Calculated properties

Task: estimate the PBEsol+DMFT result for FeTa2Ga2 (space group P4/mbm).
Answer: largest long-lived d-shell local moment in the paramagnetic state 1.832 μB and largest instantaneous d-shell moment m_inst 2.319 μB

Q: What does PBEsol+DMFT give for Nb₆Co₇ μ phase (-2% uniaxial strain parallel to [0001])?
A: The largest long-lived d-shell local moment in the paramagnetic state is 0.459 μB, the largest instantaneous d-shell moment m_inst is 1.750 μB and the QP mass enhancement is 1.336.

Q: What does PBEsol+DMFT give for Li2Ni2TeO6 (space group C2/m) (remark: not the ground state)?
A: The largest long-lived d-shell local moment in the paramagnetic state is 1.870 μB and the largest instantaneous d-shell moment m_inst is 1.906 μB.

Q: What does PBEsol+DMFT give for NiCoSi (space group P4/nmm) (on the lattice of RuCoSi)?
A: The largest long-lived d-shell local moment in the paramagnetic state is 0.320 μB, the largest instantaneous d-shell moment m_inst is 1.399 μB and the QP mass enhancement is 1.520.

Task: estimate the PBEsol+DMFT result for Zr₆FeBi₂ (space group P-62m, no. 189).
Answer: largest long-lived d-shell local moment in the paramagnetic state 0.411 μB, largest instantaneous d-shell moment m_inst 1.833 μB and QP mass enhancement 1.124

Q: What does PBEsol+DMFT give for Ni₄AgSe₈ (space group F-43m, no. 216) (+1.6% uniaxial strain parallel to [111])?
A: The largest long-lived d-shell local moment in the paramagnetic state is 0.127 μB, the largest instantaneous d-shell moment m_inst is 1.100 μB and the QP mass enhancement is 1.153.

Task: estimate the PBEsol+DMFT result for YMnRh₂ (space group P4/mmm, no. 123).
Answer: largest long-lived d-shell local moment in the paramagnetic state 4.026 μB and largest instantaneous d-shell moment m_inst 4.119 μB

Q: What does PBEsol+DMFT give for NiAuAgSn₂ (space group P3m1, no. 156)?
A: The largest long-lived d-shell local moment in the paramagnetic state is 0.028 μB, the largest instantaneous d-shell moment m_inst is 0.939 μB and the QP mass enhancement is 1.110.